DFT results

r²SCAN+rVV10 and r²SCAN run on Cd2TeSe [I-42d] finished: square of the largest thickness-shear coupling factor k = 1.2 %, largest effective transverse piezoelectric coefficient of a clamped film = 0.16 C/m², highest piezoelectric harvester figure of merit = 0.3 GPa
r²SCAN run on half-Heusler lithium zinc arsenide [F-43m, No. 216] finished: square of the largest thickness-shear coupling factor k = 6.0 %, largest effective transverse piezoelectric coefficient of a clamped film = 0.68 C/m², highest piezoelectric harvester figure of merit = 3.3 GPa
r²SCAN+rVV10 and r²SCAN run on MgZn2Te3 [Cc] finished: square of the largest thickness-shear coupling factor k = 0.0 %, largest effective transverse piezoelectric coefficient of a clamped film = 0.03 C/m², highest piezoelectric harvester figure of merit = 0 GPa
r²SCAN run on InGa7N8 [Cm] finished: square of the largest thickness-shear coupling factor k = 2.7 %, largest effective transverse piezoelectric coefficient of a clamped film = 0.66 C/m², highest piezoelectric harvester figure of merit = 4.4 GPa
r²SCAN+U and HSE06 run on Be3Mn4Si3O12S [P-43n, No. 218] finished: square of the largest thickness-shear coupling factor k = 0.9 %, largest effective transverse piezoelectric coefficient of a clamped film = 0.19 C/m², highest piezoelectric harvester figure of merit = 0.61 GPa
r²SCAN+rVV10 and r²SCAN run on AsP5 [Cm] finished: square of the largest thickness-shear coupling factor k = 0.4 %, largest effective transverse piezoelectric coefficient of a clamped film = 0.15 C/m², highest piezoelectric harvester figure of merit = 0.26 GPa
r²SCAN+rVV10 and r²SCAN run on barium lanthanum sulfide BaLa2S4 [I-42d, No. 122] finished: square of the largest thickness-shear coupling factor k = 2.2 %, largest effective transverse piezoelectric coefficient of a clamped film = 0.45 C/m², highest piezoelectric harvester figure of merit = 1.1 GPa
r²SCAN and HSE06 run on Gd5Lu3O12 [I212121] finished: square of the largest thickness-shear coupling factor k = 0.0 %, largest effective transverse piezoelectric coefficient of a clamped film = 0.03 C/m², highest piezoelectric harvester figure of merit = 0.01 GPa
r²SCAN+rVV10 and r²SCAN run on ZnIn3AsSe4 [P1, No. 1] finished: square of the largest thickness-shear coupling factor k = 1.1 %, largest effective transverse piezoelectric coefficient of a clamped film = 0.19 C/m², highest piezoelectric harvester figure of merit = 0.35 GPa
r²SCAN run on Si3As4 [P-43m, No. 215] finished: square of the largest thickness-shear coupling factor k = 0.7 %, largest effective transverse piezoelectric coefficient of a clamped film = 0.23 C/m², highest piezoelectric harvester figure of merit = 0.43 GPa
r²SCAN+rVV10 and r²SCAN run on BiScTe3 [R3m] finished: square of the largest thickness-shear coupling factor k = 5.0 %, largest effective transverse piezoelectric coefficient of a clamped film = 0.60 C/m², highest piezoelectric harvester figure of merit = 0.9 GPa
r²SCAN run on calcium zinc zirconium sulfide Ca2ZnZrS5 [Cmc2_1, No. 36] finished: square of the largest thickness-shear coupling factor k = 0.8 %, largest effective transverse piezoelectric coefficient of a clamped film = 0.22 C/m², highest piezoelectric harvester figure of merit = 0.26 GPa
r²SCAN+rVV10 and r²SCAN run on Ga5As3Se3 [Pmm2, No. 25] finished: square of the largest thickness-shear coupling factor k = 1.1 %, largest effective transverse piezoelectric coefficient of a clamped film = 0.17 C/m², highest piezoelectric harvester figure of merit = 0.28 GPa
r²SCAN run on HgSO4 (mercuric sulfate) [Pmn2_1, No. 31] finished: square of the largest thickness-shear coupling factor k = 11.2 %, largest effective transverse piezoelectric coefficient of a clamped film = 0.80 C/m², highest piezoelectric harvester figure of merit = 6.1 GPa
r²SCAN+rVV10 and r²SCAN run on BaCu2SnSeS3 [P1, No. 1] finished: square of the largest thickness-shear coupling factor k = 3.1 %, largest effective transverse piezoelectric coefficient of a clamped film = 0.35 C/m², highest piezoelectric harvester figure of merit = 1.3 GPa
r²SCAN run on half-Heusler TiRhSb [F-43m, No. 216] finished: square of the largest thickness-shear coupling factor k = 5.2 %, largest effective transverse piezoelectric coefficient of a clamped film = 1.06 C/m², highest piezoelectric harvester figure of merit = 4.8 GPa